Simulation summary

With r2SCAN shifted to the HSE06 gap + spin-orbit coupling, we obtain for antifluorite Li2Po a long-wavelength refractive index of 2.39, an electronic part of the relative permittivity (εel) of 5.72, a refractive index at a wavelength of 589 nm of 2.68, a photon energy at which the direct absorption coefficient reaches 1 μm⁻¹ of 2.02 eV, a calculated E_onset − Eg of 0.07 eV and a photon energy at which the direct absorption coefficient reaches 10 μm⁻¹ of 3.32 eV.
With r2SCAN shifted to the HSE06 gap, we obtain for Sb3O(PO4)3 [P2_1/m, no. 11] a long-wavelength refractive index of 1.80, an electronic part of the relative permittivity (εel) of 3.25, a refractive index at a wavelength of 589 nm of 1.89, a Δn (long-wavelength limit) of 0.105, a birefringence Δn at 589 nm of 0.248 and a photon energy at which the direct absorption coefficient reaches 1 μm⁻¹ of 2.45 eV.
Calculations on LiBaCeO3 [Cmcm, no. 63] with r2SCAN+U shifted to the HSE06 gap yield a long-wavelength refractive index of 1.93, an electronic part of the relative permittivity (εel) of 3.71, a refractive index at a wavelength of 589 nm of 1.98, a Δn (long-wavelength limit) of 0.049, a birefringence Δn at 589 nm of 0.055 and a photon energy at which the direct absorption coefficient reaches 1 μm⁻¹ of 2.56 eV.
Calculations on La17Al4Si9N33 [F-43m] with r2SCAN shifted to the HSE06 gap yield a long-wavelength refractive index of 2.44, an electronic part of the relative permittivity (εel) of 5.98, a refractive index at a wavelength of 589 nm of 2.58, a photon energy at which the direct absorption coefficient reaches 1 μm⁻¹ of 2.91 eV, a calculated E_onset − Eg of 0.23 eV and a photon energy at which the direct absorption coefficient reaches 10 μm⁻¹ of 3.55 eV.
With r2SCAN+U shifted to the HSE06 gap, we obtain for Mn2Si4O11 [P-1, no. 2] a long-wavelength refractive index of 1.75, an electronic part of the relative permittivity (εel) of 3.05, a refractive index at a wavelength of 589 nm of 1.78, a Δn (long-wavelength limit) of 0.196, a birefringence Δn at 589 nm of 0.224 and an Abbe number (νd) of 30.
Calculations on ZnNi4O5 [Immm] with r2SCAN+U shifted to the HSE06 gap yield a long-wavelength refractive index of 2.16, an electronic part of the relative permittivity (εel) of 4.69, a refractive index at a wavelength of 589 nm of 2.23, a Δn (long-wavelength limit) of 0.009, a birefringence Δn at 589 nm of 0.011 and an Abbe number (νd) of 25.
Calculations on KLiPuO3 [P21/m] with r2SCAN shifted to the HSE06 gap yield a long-wavelength refractive index of 1.86, an electronic part of the relative permittivity (εel) of 3.48, a refractive index at a wavelength of 589 nm of 1.94, a Δn (long-wavelength limit) of 0.259, a birefringence Δn at 589 nm of 0.344 and an Abbe number (νd) of 11.
With r2SCAN shifted to the HSE06 gap, we obtain for PdGeTeO6 [P-31c, no. 163] a long-wavelength refractive index of 2.11, an electronic part of the relative permittivity (εel) of 4.47, a refractive index at a wavelength of 589 nm of 2.21, a Δn (long-wavelength limit) of 0.014, a birefringence Δn at 589 nm of 0.044 and an Abbe number (νd) of 13.
With r2SCAN shifted to the HSE06 gap, we obtain for ZnInON [Pmc2_1, no. 26] a long-wavelength refractive index of 2.38, an electronic part of the relative permittivity (εel) of 5.68, a refractive index at a wavelength of 589 nm of 2.44, a Δn (long-wavelength limit) of 0.075, a birefringence Δn at 589 nm of 0.019 and a photon energy at which the direct absorption coefficient reaches 1 μm⁻¹ of 1.36 eV.
Calculations on CsP15 [P-1, no. 2] with r2SCAN+rVV10 shifted to the HSE06 gap yield a long-wavelength refractive index of 2.73, an electronic part of the relative permittivity (εel) of 7.47, a refractive index at a wavelength of 589 nm of 3.06, a Δn (long-wavelength limit) of 0.377, a birefringence Δn at 589 nm of 0.604 and a photon energy at which the direct absorption coefficient reaches 1 μm⁻¹ of 2.33 eV.
Calculations on α-NaFeO2-type KBiS2 with r2SCAN+rVV10 shifted to the HSE06 gap yield a long-wavelength refractive index of 2.73, an electronic part of the relative permittivity (εel) of 7.45, a refractive index at a wavelength of 589 nm of 3.03, a Δn (long-wavelength limit) of 0.250, a birefringence Δn at 589 nm of 0.367 and a photon energy at which the direct absorption coefficient reaches 1 μm⁻¹ of 2.70 eV.
Calculations on AgScP2S6 [P-31c, no. 163] with r2SCAN+rVV10 shifted to the HSE06 gap yield a long-wavelength refractive index of 2.49, an electronic part of the relative permittivity (εel) of 6.21, a refractive index at a wavelength of 589 nm of 2.65, a Δn (long-wavelength limit) of 0.270, a birefringence Δn at 589 nm of 0.329 and an Abbe number (νd) of 11.
With r2SCAN+U shifted to the HSE06 gap, we obtain for CoMn2(PO4)3 [P-1, no. 2] a long-wavelength refractive index of 1.99, an electronic part of the relative permittivity (εel) of 3.97, a refractive index at a wavelength of 589 nm of 2.29, a Δn (long-wavelength limit) of 0.126, a birefringence Δn at 589 nm of 0.459 and a photon energy at which the direct absorption coefficient reaches 1 μm⁻¹ of 2.29 eV.
With r2SCAN+rVV10 shifted to the HSE06 gap, we obtain for Rb2Cr2SnSe6 [C2/m, no. 12] a long-wavelength refractive index of 2.67, an electronic part of the relative permittivity (εel) of 7.14, a refractive index at a wavelength of 589 nm of 3.36, a Δn (long-wavelength limit) of 0.362, a birefringence Δn at 589 nm of 1.006 and a photon energy at which the direct absorption coefficient reaches 1 μm⁻¹ of 2.06 eV.
Calculations on NH4PH2S2 [Cmme, no. 67] with r2SCAN+rVV10 shifted to the HSE06 gap yield a long-wavelength refractive index of 1.93, an electronic part of the relative permittivity (εel) of 3.74, a refractive index at a wavelength of 589 nm of 1.99, a Δn (long-wavelength limit) of 0.378, a birefringence Δn at 589 nm of 0.434 and an Abbe number (νd) of 22.
Calculations on SmZnAsO [P4/nmm, no. 129] with r2SCAN shifted to the HSE06 gap yield a long-wavelength refractive index of 2.95, an electronic part of the relative permittivity (εel) of 8.73, a refractive index at a wavelength of 589 nm of 3.26, a Δn (long-wavelength limit) of 0.181, a birefringence Δn at 589 nm of 0.292 and a photon energy at which the direct absorption coefficient reaches 1 μm⁻¹ of 2.78 eV.
With r2SCAN+rVV10 shifted to the HSE06 gap, we obtain for NaAgGaCl5 [C2/c, no. 15] a long-wavelength refractive index of 1.71, an electronic part of the relative permittivity (εel) of 2.93, a refractive index at a wavelength of 589 nm of 1.74, a Δn (long-wavelength limit) of 0.056, a birefringence Δn at 589 nm of 0.061 and an Abbe number (νd) of 39.
Calculations on HfPtSi [F-43m, no. 216] with r2SCAN shifted to the HSE06 gap yield a long-wavelength refractive index of 3.65, an electronic part of the relative permittivity (εel) of 13.3, a refractive index at a wavelength of 589 nm of 4.21, a photon energy at which the direct absorption coefficient reaches 1 μm⁻¹ of 2.81 eV, a calculated E_onset − Eg of 1.12 eV and a photon energy at which the direct absorption coefficient reaches 10 μm⁻¹ of 2.90 eV.
Calculations on Na3BiHg2O6 [C2/m, no. 12] with r2SCAN shifted to the HSE06 gap yield a long-wavelength refractive index of 2.14, an electronic part of the relative permittivity (εel) of 4.57, a refractive index at a wavelength of 589 nm of 2.28, a Δn (long-wavelength limit) of 0.131, a birefringence Δn at 589 nm of 0.141 and a photon energy at which the direct absorption coefficient reaches 1 μm⁻¹ of 1.97 eV.
With r2SCAN shifted to the HSE06 gap + spin-orbit coupling, we obtain for NaHAt [P-1, no. 2] a long-wavelength refractive index of 1.86, an electronic part of the relative permittivity (εel) of 3.45, a refractive index at a wavelength of 589 nm of 1.94, a Δn (long-wavelength limit) of 0.043, a birefringence Δn at 589 nm of 0.052 and an Abbe number (νd) of 14.
With r2SCAN+rVV10 shifted to the HSE06 gap, we obtain for C12H11BrN2O2S [P-1, no. 2] a long-wavelength refractive index of 1.95, an electronic part of the relative permittivity (εel) of 3.79, a refractive index at a wavelength of 589 nm of 2.12, a Δn (long-wavelength limit) of 0.683, a birefringence Δn at 589 nm of 1.005 and a photon energy at which the direct absorption coefficient reaches 1 μm⁻¹ of 2.78 eV.
With r2SCAN+rVV10 shifted to the HSE06 gap, we obtain for Na3Bi2USe6 [C2/m, no. 12] a long-wavelength refractive index of 2.84, an electronic part of the relative permittivity (εel) of 8.05, a refractive index at a wavelength of 589 nm of 2.88, a Δn (long-wavelength limit) of 0.309, a birefringence Δn at 589 nm of 0.186 and a photon energy at which the direct absorption coefficient reaches 1 μm⁻¹ of 1.55 eV.
With r2SCAN shifted to the HSE06 gap, we obtain for Cm2O2(CN2) [P-3m1, no. 164] a long-wavelength refractive index of 2.07, an electronic part of the relative permittivity (εel) of 4.28, a refractive index at a wavelength of 589 nm of 2.12, a Δn (long-wavelength limit) of 0.293, a birefringence Δn at 589 nm of 0.320 and an Abbe number (νd) of 30.
Calculations on Ag2Te2O5 [Ima2, no. 46] with r2SCAN+rVV10 shifted to the HSE06 gap yield a long-wavelength refractive index of 2.25, an electronic part of the relative permittivity (εel) of 5.05, a refractive index at a wavelength of 589 nm of 2.33, a Δn (long-wavelength limit) of 0.162, a birefringence Δn at 589 nm of 0.187 and an Abbe number (νd) of 19.